Simulation summary

In0.4375Ga0.5625As0.0625P0.9375/In0.0625Al0.9375As heterojunction, coherently strained to (001)-oriented GaAs by HSE06 with spin–orbit coupling -> electron barrier from the first layer into the second -0.006 eV, hole barrier from the first layer into the second 0.048 eV, calculated first layer's gap 1.881 eV, calculated second layer's gap 1.923 eV
Ti3Rh5–AlGaN2(000-1) interface by r²SCAN -> interface energy 1.54 J/m²